First-principles data

| Formula | Space group | System | Theory | Remark | Formation enthalpy [eV] |
|---|---|---|---|---|---|
| InGaN2 | P3m1 | neutral N vacancy (next to 3 Ga and 1 In), 36-atom cell, from the pure elements | PBE | doubtful: it includes the strain energy of another functional's geometry | 2.63 |
| Rb4GaVF12 | #164 | Vac_{F}^{0} (1-fold site), 36-atom supercell, referenced to the pure elements | r2SCAN | doubtful: it includes the strain energy of another functional's geometry | 2.98 |
| InGa3O6 | R3 | neutral O vacancy (site 2 of 2), 40-atom cell, from the pure elements | r2SCAN | - | 4.43 |
| ZrTi2N3 | P-3m1 | neutral Zr-on-Ti antisite, 24-atom cell, from the pure elements | PBEsol | doubtful: it includes the strain energy of another functional's geometry | -0.03 |
| TiWAl6 | Cmmm | neutral Ti vacancy, 32-atom cell, from the pure elements | r2SCAN | - | 2.44 |
| orthorhombic perovskite KNbO3 | - | V_{K}^{0}, 30-atom supercell, referenced to the pure elements | MACE-MPA-0 (machine-learned potential) | - | 3.67 |
| MgSn2SSe2 | #164 | Sn_{S}^{0}, 24-atom supercell, referenced to the pure elements | PBE | - | 2.21 |
| Ta3MoSe8 | #1 | V_{Ta}^{0} (site 3 of 3), 24-atom supercell, referenced to the pure elements | PET-OMAD-S (machine-learned potential) | doubtful: it includes the strain energy of another functional's geometry | 4.38 |
| Li7Sn2 | #65 | V_{Sn}^{0} (next to 14 Li), 36-atom host supercell, Li-rich regime | LAK | doubtful: it includes the strain energy of another functional's geometry | 0.95 |
| ScRh3B | Pm-3m | neutral Sc vacancy, 40-atom cell, from the pure elements | PBE | - | 5.62 |
| WMo3N4 | #164 | V_{Mo}^{0} (site 2 of 2), 32-atom supercell, referenced to the pure elements | PET-OMat-S (machine-learned potential) | - | -0.11 |
| SnSiO4 | Cmmm | neutral O vacancy (4-fold site), 24-atom cell, from the pure elements | PBE | doubtful: it includes the strain energy of another functional's geometry | 2.98 |